Simulation summary

r²SCAN predicts that CdO₂Zn in P3m1, no. 156 has an enthalpy of formation of -1.37 eV atom⁻¹.

r²SCAN predicts that C₅Hf₄Ta in I4/m, no. 87 has a density of electronic states g(E) within roughly 0.4 eV on either side of the Fermi level of 0.162 states/eV per atom.

HSEsol gives the (110) surface plane of Mg₃O₄Zn in P4/mmm, no. 123 (film thickness 10.6 Å) an ionization energy of 5.78 eV.

vdW-DF gives the (10-10) surface plane of MoN₂Ta in P-3m1, no. 164 (film thickness 5.0 Å) a calculated band gap Eg of 0.00 eV.

GGA-PBE gives the (010) surface of Y2AlSnSi2 in C2/m (6.2 Å film) a density of electronic states g(E) within roughly 0.2 eV on either side of the Fermi level of 0.514 states/eV per atom.

GFN1-xTB (tight binding) predicts that CGe₃Si₆ in Cm, no. 8 has a mean atomic volume of 20.4 Å³/atom.

GGA-PBE predicts that the (11-20) surface plane of WC-type niobium nitride in P-6m2, no. 187 (film thickness 7.4 Å) has a γ_surf of 2.87 J/m2.

GGA-PBEsol gives Mo₆W in C2/m, no. 12 a density of electronic states g(E) within roughly 0.2 eV on either side of the Fermi level of 0.578 states/eV per atom.

r2SCAN+rVV10 predicts that the (010) surface plane of C₄MoZr₃ in C2/m, no. 12 (film thickness 6.5 Å) (remark: doubtful: it includes the strain energy of another functional's geometry) has a γ_surf of 3.20 J/m2.

GGA-PBE gives a neutral gallium vacancy (V_Ga) (site 3 of 4) in AlAs₅Ga₄ in Cm, no. 8 (30 atoms/cell) an average outward relaxation of the first-neighbor shell around the defect of -0.221 angstrom and a maximum displacement of a host atom from its unrelaxed position of 0.277 angstrom.

GGA-PBEsol predicts that the (100) surface plane of zirconium silicate in I-4m2, no. 119 (film thickness 9.3 Å) has a calculated minimum vertical band gap of 3.064 eV.

GGA-PBEsol predicts that the (110) surface of Ti in Fm-3m (11.5 Å film) has a work function of 3.39 eV. In the lab, Ti (hcp, P63/mmc) shows a work function of 4.33 eV.

HSEsol predicts that a two-dimensional structure of Ge₂SSe has an ionization energy of 5.04 eV.

revPBE gives perovskite KMgF3 in Pm-3m a calculated width of the largest electronic gap close to EF of 7.536 eV and a calculated energy separation between the highest filled and lowest empty states of 7.536 eV.

GGA-PBE predicts that substitutional hafnium (Hf_Nb) in bcc niobium (substitution level 1/32) has an energy of substitution of 0.23 eV.

GGA-PBE predicts that a two-dimensional structure of Ge₂S₅Se₃Sn₂ has a calculated band gap Eg of 0.58 eV.

HSE06@PBE predicts that the (100) surface of Ge2Si in C2/m (12.0 Å film, hydrogen-capped) has an ionization energy of 4.73 eV.

GGA-PBEsol predicts that xenotime yttrium phosphate in I4₁/amd, no. 141 has an a of 6.883 angstrom, a lattice parameter c of 6.006 angstrom, a density of 4.292 g/cc, a ⟨dNN⟩ of 1.673 angstrom and a mean nearest-neighbour (NN) distance of yttrium for a coordination number of 8 of 2.331 angstrom. As measured, YPO4 (I41/amd) has a = 6.885, c = 5.982 Å and a density of 4.307 g/cm³ (xenotime (zircon type), 299 K, X-ray diffraction).

r²SCAN gives a bismuth-on-tellurium substitution (Bi_Te) (next to 3 Hg and 1 Zn) in Cd₂HgTe₄Zn in P3m1, no. 156 (substitution level 1/16) an a of 4.538 angstrom, a lattice parameter c of 15.13 angstrom, a ⟨dNN⟩ (dopant site, 4-fold coordination) of 2.785 angstrom and a ΔV_atom/V_atom of 0.215 %.

HSE predicts that the (11-20) surface plane of magnesium germanium nitride in P3m1, no. 156 (film thickness 6.4 Å) has an electron affinity χ of 3.61 eV.

DFT-LDA predicts that the (11-20) surface plane of As₂BGa₂Sb in P3m1, no. 156 (film thickness 9.7 Å) (remark: doubtful: it includes the strain energy of another functional's geometry) has a γ_surf of 0.82 J/m2.

PBE+D3(BJ) gives a two-dimensional structure of SSeTa in R3m, no. 160 (3L) a calculated band gap Eg of 0.00 eV. In experiments on bulk SSeTa (phase not stated), the band gap is 0 eV (a metal, no gap).

GGA-PBEsol predicts that the (100) surface plane of beta-NaFeO2-type zinc germanium nitride (film thickness 8.3 Å) (remark: doubtful: it includes the strain energy of another functional's geometry) has a γ_surf of 1.70 J/m2.

PET-OMAD-S (machine-learned potential) predicts that an arsenic-on-phosphorus substitution (As_P) (8-fold site) in tungsten diphosphide in C2/m, no. 12 (substitution level 1/24) has an energy of substitution of 0.61 eV.

GGA-PBE gives the (110) surface plane of zincblende indium nitride (film thickness 5.3 Å) an ionization energy of 5.14 eV.

GGA-PBE predicts that Ba2LaNbO6 in C2/m has a calculated minimum vertical band gap of 3.215 eV.

GGA-PBE predicts that Ge substituting for Al (site 2 of 2) in ZnAl2Se4 in I-4 (10% Ge) has a net magnetic moment of the simulation cell (spin only) of 0.937 Bohr magnetons and a maximum atom-resolved spin moment of 0.131 Bohr magnetons.

GGA-PBE predicts that the (100) surface plane of HfTe₈W in P422, no. 89 (film thickness 6.6 Å) has a density of electronic states g(E) within roughly 0.2 eV on either side of the Fermi level of 0.731 states/eV per atom.

r2SCAN+rVV10 gives the (100) surface of Ti2BC in P21/m (13.1 Å film) a density of electronic states g(E) within roughly 0.2 eV on either side of the Fermi level of 0.276 states/eV per atom.

GGA-PBEsol gives the (100) surface plane of As₂BaCu₂ in I4/mmm, no. 139 (film thickness 6.3 Å) a γ_surf of 0.90 J/m2.

PBE+D3(BJ) gives the (010) surface plane of Al₂GaN₃ in Imm2, no. 44 (film thickness 14.1 Å) a γ_surf of 2.71 J/m2.

RPBE gives the (11-20) surface of WC-type TaC in P-6m2 (6.0 Å film) a density of electronic states g(E) within roughly 0.2 eV on either side of the Fermi level of 0.444 states/eV per atom.